GaMnO3(100) in P-1, slab: large
functional: the study of adsorption in HSE06 (starting from r2SCAN's structures)
hybrid-DFT (HSE06) adsorption energy for *O: 4.02 eV

Mg7Sc in Fm-3m, spin polarization neglected
functional: r2SCAN
ΔHf: 0.02 eV atom⁻¹

SbSnTe3 in P21/m
functional: r2SCAN+rVV10
total magnetic moment per atom: 0.00 μ_B/atom

GaZr2O4(AsO4) in I-4
functional: r2SCAN
ΔHf: -2.70 eV atom⁻¹

InO10Tl3Zr2 in P-1
functional: r2SCAN
total magnetic moment per atom: 0.00 μ_B/atom

CaO2Sc(10-17) in R-3m
functional: r2SCAN
work function: 2.78 eV

AlGeRe(103) in I4mm
functional: r2SCAN
remark: may be polar
surface energy per unit area: 2.31 J/m^2

Ti36Si24N in P4/m, no spin
functional: r2SCAN
theoretical density: 4.40 g/cm^3
atomisation energy per atom: 5.51 eV atom⁻¹
electronic density of states at the Fermi level N(EF): 0.686 per eV per atom

SnSi2O5 in P21/c
functional: HSE06
calculated energy band gap: 4.44 eV

Au2O4SrTi in C2/c
functional: HSE06
total magnetic moment per atom: 0.00 μ_B/atom

Li6Nb2O7 in P-1
functional: r2SCAN
ΔHf: -2.44 eV atom⁻¹

AlFe4HSiTi2 in Pmmm
functional: PBEsol
calculated energy band gap: 0.00 eV